| Compound | Space group | Case | Theory | Remark | Result |
|---|---|---|---|---|---|
| FeRu intermetallic | P4/mmm, #123 | -1% uniaxial strain along [100] | r2SCAN+rVV10 | doubtful | density of electronic states g(E) within roughly 0.2 eV on either side of the Fermi level 1.299 states/eV per atom; mean Fermi velocity ⟨v_F⟩ 4.549 10⁵ m/s; strain energy per atom 1.882 meV/atom; axial stress under uniaxial loading (tensile positive) -5.203 GPa |
| RhNiAl2 intermetallic | P4/mmm, #123 | at 1.5 GPa | PBEsol | - | density of electronic states g(E) within roughly 0.2 eV on either side of the Fermi level 0.422 states/eV per atom; mean Fermi velocity ⟨v_F⟩ 4.749 10⁵ m/s |